With r2SCAN, we obtain for ZnSiSe [P3m1, trigonal] a computed band gap of 0.0 eV.
With PBEsol, we obtain for CuAlS2 [P63/mmc, hexagonal] a formation energy of -0.7 eV/atom.
Calculations on KTlCdSnSe4 [I222, orthorhombic] (lattice parameters set to KTlCdSnTe4 values) with r2SCAN yield a computed smallest direct gap of 2.327 eV.
Calculations on Ti3VCN [Amm2, orthorhombic] with HSE06 yield a computed band gap of 0.0 eV.
With B3LYP, we obtain for Rb2CaPbBr6 [Fm-3m, cubic] (lattice parameters set to Cs2CaPbBr6 values) a computed band gap of 5.0 eV.
Calculations on SmHO2 [P21/m, monoclinic] with MACE-MPA-0 (machine-learned potential) yield a volume of 12 Å³/atom.
Calculations on Cu2SiSe2S [Cmc21, orthorhombic] with PBEsol yield a computed smallest direct gap of 0.923 eV.
With r2SCAN, we obtain for IrMo4Al5 [P4/mmm] a density of 7.897 g/cm³, a mean distance to the nearest neighbour of 2.688 Å, a lattice constant a of 2.733 Å, a lattice constant c of 20.02 Å and a mean distance from the Mo site to its 8 nearest neighbours of 2.779 Å.
Calculations on Pb2MgZn3S6 [Pm] with PET-OMat-S (machine-learned potential) yield a volume of 24 Å³/atom.
Calculations on La2PAs [P4/mmm] with PBEsol yield a volume of 28 Å³/atom.
With PBEsol, we obtain for Hf6N6TeS2 [P-31m] a computed band gap of 0.5 eV.
With HSE06, we obtain for Li3N [P6/mmm] (+2% biaxial strain in the (0001) plane, other dimensions held) a computed smallest direct gap of 2.160 eV.
Calculations on CoRu5 [Amm2, orthorhombic] with HSE06 (remark: doubtful: it includes the strain energy of another functional's geometry) yield a formation energy of 0.1 eV/atom.
Calculations on HfIrFeB2 [I-4m2, tetragonal] with LDA yield a density of states within about 0.2 eV of the Fermi level of 0.574 states/eV per atom.
With HSE06, we obtain for CsIrS2 [P63/mmc, hexagonal] a computed band gap of 2.2 eV.
Calculations on Mn4SnC2As [P-6m2, hexagonal] with LDA (remark: not the ground state) yield an orbital moment of the most magnetic element of 0.005 μB, a Poisson's ratio (Hill average) of 0.304, a longitudinal speed of sound in a polycrystal of 5.845 km/s, a transverse speed of sound in a polycrystal of 3.099 km/s and an elastic Debye temperature of 462.3 K.
Calculations on SrMoO3 [Imma] (+1.5% uniaxial strain along [001]) with r2SCAN (remark: doubtful) yield a density of states within about 0.2 eV of the Fermi level of 0.408 states/eV per atom.
Calculations on Ba2LaBiO6 [C2/m] with GW (G0W0 from r2SCAN) yield a computed band gap of 3.7 eV. When it is measured, the optical gap is 1.77 eV (monoclinic double perovskite, powder, diffuse reflectance).
With optB86b-vdW, we obtain for BaLi2Ga [R-3m] a volume of 26 Å³/atom.
With EAM (force field), we obtain for CoNi3Cu2 [P3m1, trigonal] (uniaxial strain ε = +2.4% along [11-20]) a volume of 11 Å³/atom.
Calculations on Na3TaSe4 [I-42m, tetragonal] with PBEsol yield a lattice constant a of 6.443 Å, a lattice constant c of 12.30 Å, a density of 3.680 g/cm³ and a mean distance to the nearest neighbour of 2.579 Å.
With r2SCAN, we obtain for Sc2ZnSb4 [P-4m2, tetragonal] (+1.6% (001) biaxial strain) a lattice constant a of 4.243 Å, a lattice constant c of 9.546 Å, a density of 6.206 g/cm³, a mean distance to the nearest neighbour of 2.883 Å, a shortest distance from Sb to its first shell of neighbours of 2.643 Å and a longest distance from Sb to its first shell of neighbours of 3.143 Å.
With G0W0+BSE, we obtain for Li8SnSiO8 [Amm2, orthorhombic] a binding energy of the lowest direct exciton of 1.405 eV, an energy of the lowest bright exciton of 5.148 eV and a refractive index at 589 nm with excitons of 1.698.
With rev-vdW-DF2, we obtain for C3Se8 [P-1, triclinic] (under 1.5 GPa pressure) a volume of 21 Å³/atom.